DFT-HSE06 run on Y5N (space group R-3m, rhombohedral) finished: calculated band gap = 0.00 eV
SCAN run on AlRu2Nb (space group Fm-3m, cubic) finished: density of states within about 0.4 eV of the Fermi level = 0.061 states/eV per atom
DFT (LDA) run on PbMn2O6 (space group P-31m) (remark: not the ground state) finished: density of states within about 0.2 eV of the Fermi level = 0.489 states/eV per atom, spin polarisation near the Fermi level = 58.19 %, largest spin moment on one atom = 2.290 μB
rVV10 run on Sn2NbS6 (space group R-3, rhombohedral), isolated sheet, 2 layers finished: density of states within about 0.2 eV of the Fermi level = 0.242 states/eV per atom
DFT-PBEsol run on AlWTi2(110) surface (space group Fm-3m, cubic), 6.7 Å film finished: work function = 4.58 eV
SevenNet-0+D3(BJ) (machine-learned potential) run on β-RbCO2(010) surface, 5.6 Å film finished: surface energy = 1.29 J/m2
HSE06+D3(BJ) run on Bi2IBr5 (space group P1, triclinic) finished: volume = 35.0 Å³/atom
DFT-PBEsol run on AlFe2(0001) surface (space group P-3m1, trigonal), 10.2 Å film finished: surface energy = 2.92 J/m2
r2SCAN+rVV10 run on Pd6FeW (space group P4/mmm, tetragonal), Ni_Fe, 1 in 4 finished: density of states within about 0.4 eV of the Fermi level = 0.649 states/eV per atom, spin polarisation near the Fermi level = -33.45 %, net spin moment of the cell = 14.85 μB, largest spin moment on one atom = 3.615 μB
DFT-PBEsol run on ZrMnGe (space group Pnma), (010) surface, 7.4 Å film finished: work function = 4.02 eV
r2SCAN+SOC run on LaCaAsSe (space group R3m, rhombohedral) finished: hole mass (harmonic mean over directions) = 0.646 m_e
DFT-HSE06 run on Rh (space group Fm-3m), Al substituting for Rh, 1 in 27 finished: density of states within about 0.4 eV of the Fermi level = 0.879 states/eV per atom
DFT-r2SCAN run on Mn3N2 (trimanganese dinitride) (space group R-3c, rhombohedral), (0001) surface plane, 6.8 Å film finished: work function = 4.97 eV
r2SCAN+D3(BJ)-ATM run on Ir2Sc2O7 (space group Fd-3m, cubic), O_i^×, 44-atom cell, from the pure elements finished: defect formation energy = 1.19 eV
DFT-PBEsol run on CdZn2Co6Si3 (space group Cmmm, orthorhombic) (remark: doubtful: it relaxed to a cell whose proportions differ from the given one's by over 8%) finished: volume = 11.3 Å³/atom
DFT (LDA) run on RuAsTe (space group P-1, triclinic), Sb_As, 1 in 12 finished: calculated widest gap near the Fermi level = 0.787 eV, calculated gap between filled and empty levels = 0.787 eV
DFT-HSE06 run on CuAu5(110) surface (space group P4/mmm, tetragonal), 6.1 Å film finished: calculated band gap = 0.00 eV
vdW-DF3-opt2 run on Bi2CaO4(001) surface (space group C2/m, monoclinic), 18.3 Å film finished: ionization energy = 5.83 eV
PET-OMat-S (machine-learned potential) run on Cu9Ni3Pt4 (space group Amm2, orthorhombic), V_Pt^× (next to 10 Cu and 2 Ni), 32-atom cell, from the pure elements finished: defect formation energy = 1.71 eV
DFT-r2SCAN run on Pd7La (space group Fm-3m, cubic) finished: lattice constant a = 8.097 Å
DFT (LDA) run on CdPbSTe (space group Pmm2, orthorhombic), V_Cd^×, 32-atom cell, from the pure elements (remark: doubtful: it includes the strain energy of another functional's geometry) finished: defect formation energy = 0.39 eV
TM run on Ir2HfSc (space group P4/mmm, tetragonal), Fe_Ir, 1 in 16 (remark: doubtful: it includes the strain energy of another functional's geometry) finished: substitution energy = 1.28 eV
DFT-HSE06 run on Sc5Sb4Te(001) surface (space group I4/m, tetragonal), 5.8 Å film finished: density of states within about 0.2 eV of the Fermi level = 0.324 states/eV per atom
DFT-HSE06 run on In8Ag3Au(111) surface (space group Pm-3m, cubic), 11.4 Å film (remark: doubtful) finished: density of states within about 0.2 eV of the Fermi level = 0.237 states/eV per atom
DFT-HSE06 run on AgV4Te8(001) surface (space group F-43m, cubic), 10.9 Å film (remark: doubtful: it includes the strain energy of another functional's geometry) finished: surface energy = 0.27 J/m2
DFT-r2SCAN run on Sn6InCu3Au2(10-10) surface (space group P-3m1, trigonal), 7.4 Å film finished: mean distance to the nearest neighbour = 2.662 Å, distance between the film's outermost nuclei = 6.848 Å, shortest distance between two atoms = 2.606 Å
DFT-PBEsol run on Sc2Se2Te (space group Immm), (100) surface, 3.9 Å film finished: electron affinity = 4.34 eV
optB86b-vdW run on Cu2Pd6Ge(100) surface (space group C2/m, monoclinic), 8.0 Å film (remark: doubtful) finished: density of states within about 0.2 eV of the Fermi level = 0.669 states/eV per atom
DFT (LDA) run on Co3CuY2Ge4 (space group P-4m2, tetragonal) finished: density of states within about 0.4 eV of the Fermi level = 0.774 states/eV per atom, largest spin moment on one atom = 0.000 μB
AM05 run on In2Mg2Ca2Ba(11-20) surface (space group R-3m, rhombohedral), 12.7 Å film finished: density of states within about 0.2 eV of the Fermi level = 0.796 states/eV per atom
DFT-HSE06 run on GeBiTe3 (space group P-1), neutral F interstitial, 30-atom cell, from the pure elements (remark: doubtful: it includes the strain energy of another functional's geometry) finished: defect formation energy = -3.31 eV
DFT-HSE06 run on Ti3N4 (trititanium tetranitride) (space group Pnma, orthorhombic) finished: calculated band gap = 0.94 eV; vs experiment: Ti3N4 (phase not stated): optical gap = 0.93 eV